## Pt3PdSi4 [Pm], -2.4% biaxial strain in the (001) plane
DFT-PBE results
lattice constant a: 5.512 Å
cell length b: 3.506 Å
lattice parameter c: 6.177 Å
crystal density: 11.18 g/cm³
mean distance to the closest neighbouring atom: 2.432 Å
minimum distance from Pd to its nearest neighbors: 2.432 Å

## Nb2AlC MAX phase, constrained to the Nb2GaC lattice
PET-OMat-S (machine-learned potential) results
Voigt–Reuss–Hill shear modulus: 106.4 GPa
E_VRH: 263.3 GPa
elastic tensor component C11: 282.7 GPa
elastic tensor component C12: 76.95 GPa
elastic tensor component C13: 123.8 GPa
elastic tensor component C33: 298.3 GPa
measured: unstrained Nb2AlC (P63/mmc): shear modulus 117 GPa, Young's modulus 294 GPa (ceramic)

## ScPS4 [#82]
DFT-r2SCAN results
remark: doubtful: it relaxed to a cell whose proportions differ from the given one's by over 8%
formation energy: -0.96 eV/atom

## Nb4CP3 [#47]
DFT-PBE results
N(E) within ~0.2 eV of EF: 0.575 states/eV per atom